hydroxylated α-cristobalite SiO2(101) (single silanols, 4.9 OH/nm²), band of the bend of OH bonded to Si (the highest in wavenumber of 4 such; one mode per cell) at the reacting site after the step O-H* + Si(nPr)(OMe)3 → O-Si(nPr)(OMe)2* + MeOH, 1.6 nm² cell
functional: r2SCAN+rVV10
remark: not checked against measurements; the product may have lower forms
integrated IR absorption intensity per cell, polarised along the surface normal: 7.9 km/mol